DFT results

According to PBE, tetragonal KLaHf<sub>2</sub>O<sub>6</sub> [P4/mmm, no. 123] (remark: doubtful) has a m<sub>h</sub>* (harmonic average over directions) of 1.665 m_0. At the r2SCAN level, monoclinic Y<sub>2</sub>ScGaN<sub>4</sub> [Cm, no. 8] shows a heat of formation of -1.47 eV atom⁻¹. At the AM05 level, orthorhombic MnCoTe<sub>2</sub> [Pmma, no. 51] (-3% isotropic strain within the (001) plane) shows a net magnetization of 0.55 μB/atom. According to LDA, an isolated sheet of GaTe (biaxial strain ε<sub>∥</sub> = -1%) has a theoretical band-gap energy of 1.53 eV. At the PBE level, trigonal Ga<sub>5</sub>AlSb<sub>6</sub> [P3m1, no. 156] (P = 4.5 GPa) shows an electron effective mass of 0.03 m_0. At the PBEsol level, monoclinic TaNb<sub>3</sub>P<sub>4</sub> [C2, no. 5] (+2% axial strain in the [100] direction) shows a lattice parameter a of 4.786 Å, a b-axis length of 11.17 Å, a cell length c of 4.693 Å, a theoretical density of 7.724 g/cm³, a ⟨d<sub>NN</sub>⟩ of 2.517 Å and a smallest first-neighbour distance of phosphorus of 2.515 Å. At the PBEsol0 level, rhombohedral Cd<sub>5</sub>STe<sub>4</sub> [R3m, no. 160] shows a theoretical band-gap energy of 1.71 eV. According to PET-OMat-S (machine-learned potential), rhombohedral TiSiC<sub>2</sub> [R3m, no. 160] has a Hill-averaged shear modulus G<sub>H</sub> of 67.74 GPa, a Young's modulus (Voigt–Reuss–Hill average) of 179.7 GPa, a C11 of 316.5 GPa, a C12 of 100.3 GPa, a C13 of 92.59 GPa and a C33 of 346.9 GPa. According to PET-OMat-S (machine-learned potential), tetragonal La<sub>2</sub>NiSiO<sub>6</sub> [P4/mmm, no. 123] has an incompressibility of 175 GPa. According to PBEsol, orthorhombic Sc<sub>2</sub>InN<sub>3</sub> [Immm, no. 71] (+1.2% isotropic strain within the (001) plane) has a volume per atom of 11.9 Å^3/atom. At the PBE level, Pb2ZnSSe2 [I-4m2] (remark: without LO-TO splitting) shows a highest phonon wavenumber at q = 0 (without LO–TO splitting) of 224 cm^-1. At the PW91 level, MnFe3 [Pmm2] (+0.8% biaxial strain in the (010) plane) shows a volume per atom of 10.4 Å^3/atom.